With r2SCAN, we obtain for BaCu2F7 (Imma) a density ρ of 4.32 g/cm³, a cohesion energy of 4.08 eV atom⁻¹ and a density of states at the Fermi level of 0.302 per eV per atom.
Calculations on Co3BeB4 (Pm) with PBE yield a density ρ of 6.22 g/cm³, a ΔE vs. competing phases of 35 meV/atom, a cohesion energy of 5.75 eV atom⁻¹ and a density of states at the Fermi level of 0.43 per eV per atom.
With r²SCAN+U+rVV10, we obtain for MnZrBr6 (P-31c) a density ρ of 4.33 g/cm³ and a ΔE vs. competing phases of -6 meV/atom.
Calculations on Cs2BiClF4 (Amm2) with r2SCAN yield a density ρ of 5.15 g/cm³, a ΔE vs. competing phases of 21 meV/atom and a cohesion energy of 3.67 eV atom⁻¹.
With PBE, we obtain for Zr4Ir6Ge7 (Im-3m) a density ρ of 11.52 g/cm³, a ΔE vs. competing phases of 185 meV/atom, a cohesion energy of 6.12 eV atom⁻¹ and a density of states at the Fermi level of 0.60 per eV per atom.
Calculations on YGa6 (P4/nbm) with r2SCAN yield a density ρ of 6.37 g/cm³, a ΔE vs. competing phases of -14 meV/atom, a cohesion energy of 3.37 eV atom⁻¹ and a density of states at the Fermi level of 0.14 per eV per atom.
Calculations on K2Ag (P6/mmm) with PBE yield a density ρ of 2.58 g/cm³, a ΔE vs. competing phases of 180 meV/atom, a cohesion energy of 1.25 eV atom⁻¹ and a density of states at the Fermi level of 0.40 per eV per atom.
Calculations on LiLuTe2 (P-421m) with r²SCAN+rVV10 yield a density ρ of 6.40 g/cm³, a ΔE vs. competing phases of 52 meV/atom and a cohesion energy of 4.21 eV atom⁻¹.
With r2SCAN, we obtain for NaCrO(SO4) (C2/c) a density ρ of 3.50 g/cm³, a ΔE vs. competing phases of 142 meV/atom and a cohesion energy of 4.57 eV atom⁻¹.
Calculations on BaAl2SiS6 (P1) with r²SCAN+rVV10 yield a density ρ of 3.02 g/cm³, a ΔE vs. competing phases of -13 meV/atom and a cohesion energy of 4.75 eV atom⁻¹.
Calculations on Li2MoAl (P4/nmm) with r2SCAN yield a density ρ of 3.28 g/cm³, a ΔE vs. competing phases of 65 meV/atom, a cohesion energy of 3.20 eV atom⁻¹ and a density of states at the Fermi level of 0.49 per eV per atom.
Calculations on ReMnB (Pnma) with r2SCAN yield a density ρ of 13.36 g/cm³, a cohesion energy of 5.91 eV atom⁻¹ and a density of states at the Fermi level of 0.49 per eV per atom.